{"compound": "In3AlGaN2As3", "space_group": "Cm", "method": "GGA-PBE", "average nearest-neighbor distance around Al (CN = 2) [Å]": 1.907, "average nearest-neighbor distance around Ga (CN = 2) [Å]": 2.199}